{"formula": "rhombohedral Ir3Ba2O8", "sg": "R-3m, #166", "xc": "r²SCAN", "shear elastic modulus [GPa]": 38, "E-modulus [GPa]": 103}
{"formula": "hexagonal GaRuHf", "sg": "P-62m, #189", "xc": "r²SCAN", "shear elastic modulus [GPa]": 58, "E-modulus [GPa]": 158}
{"formula": "orthorhombic Ti4ScN5", "sg": "Immm, #71", "xc": "r²SCAN, Reuss's bound at 300 K", "r2SCAN Reuss-averaged bulk modulus at 300 K [GPa]": 264.9}
{"formula": "orthorhombic TiPb3O5", "sg": "Pmm2, #25", "xc": "DD-RSH-CAM with spin-orbit coupling", "calculated smallest vertical gap relative to the band gap E_g, both from DD-RSH-CAM [eV]": 0.62}